Simulation summary

crystal; method; remark; rate per path of descending the step by a hop (25 °C) [s⁻¹]; rate per path of descending the step by a hop (100 °C) [s⁻¹]; rate per path of descending the step by a hop (250 °C) [s⁻¹]; rate per path of descending the step by a hop (400 °C) [s⁻¹]
single Mo adatom at a densely packed step edge of Cu(100); transition-state theory on r2SCAN+rVV10; "this method missed its lab check on barriers; the adatom is metastable, as it's lower once it enters or rearranges the surface"; 0.069; 39; 53000; 2.9e+06